Calculated properties

At the GGA-PBEsol level, WRu4Ag3 in I4/mmm shows a lowest optical phonon at the zone centre (negative if imaginary) of 80.71 cm⁻¹.

According to EAM (force field), TaAu5 in P-62m has a lowest optical phonon at the zone centre (negative if imaginary) of 42.77 cm⁻¹.